ZnSc2O4 [Fd-3m, No. 227], (100) face / r²SCAN (remark: may be polar) / surface energy: 1.73 J/m2
BaW4O12 [Im-3m, No. 229], temperature: 300 / HSE06 / share of the heat-carrying phonons' scattering that is by four-phonon collisions at 300 K by the Boltzmann equation in HSE06: 10.3 % / free path beyond which half of the heat is carried at 300 K by the Boltzmann equation in HSE06: 31.4 nm
ordered In0.75Al0.25P [I-42m, No. 121] / HSEsol / net magnetic moment: 0.00 μB/atom
β-B2O3 / r²SCAN / density: 3.10 g/cm³ / energy above competing phases: 11 meV/atom / cohesive energy: 6.71 eV/atom; vs experiment: density = 3.11 g/cm³ (B2O3-II); B2O3 (phase not stated): cohesive energy = 6.467 eV per atom (heats of formation)
antiperovskite La3PbC / the bands' velocities (r2SCAN, with PBEsol's spin-orbit correction) / plasma energy in r2SCAN, with any correction for spin-orbit coupling: 2.90 eV
Ba3Nb4O12 [Im-3m, No. 229] / HSE06 / free path beyond which half of the heat is carried at 300 K by the Boltzmann equation in HSE06: 29.5 nm / share of the heat-carrying phonons' scattering that is by four-phonon collisions at 300 K by the Boltzmann equation in HSE06: 4.2 %
Hf2N [Pnnm] / r2SCAN+rVV10 / density: 13.51 g/cm³ / cohesive energy: 7.47 eV/atom / states at Fermi level: 0.372 per eV per atom
K2Au3 [Immm, No. 71] / r²SCAN / net magnetic moment: 0.00 μB/atom
chalcopyrite LiGaTe2, carriers: holes, per-atom: 0.1 / r²SCAN / superconducting temperature with 0.1 holes per atom in r2SCAN: 2.4 K / superconducting temperature by anisotropic theory with 0.1 holes per atom in r2SCAN: 2.5 K / electron-phonon coupling λ with 0.1 holes per atom in r2SCAN: 0.80 / logarithmic mean energy of the phonons that couple with 0.1 holes per atom in r2SCAN: 5.3 meV
KAlH2 [Cmcm] / strained cells' levels (r2SCAN, without spin-orbit coupling) / holes' deformation potential: 3.1 eV
ordered Mg0.5Zn0.5Se [P-4m2, No. 115] / r2SCAN+rVV10 / formation energy: -1.12 eV/atom
LaMoO3 [Pnma] / r2SCAN+U (remark: without scattering by spins) / lattice thermal conductivity along a at 300 K by the Boltzmann equation in r2SCAN+U: 5.25 W/(m K) / lattice thermal conductivity along b at 300 K by the Boltzmann equation in r2SCAN+U: 4.99 W/(m K) / lattice thermal conductivity along c at 300 K by the Boltzmann equation in r2SCAN+U: 5.37 W/(m K) / lattice thermal conductivity in its best direction at 300 K by the Boltzmann equation in r2SCAN+U: 5.37 W/(m K) / mean lattice thermal conductivity with one isotope of each element at 300 K by the Boltzmann equation in r2SCAN+U: 5.25 W/(m K)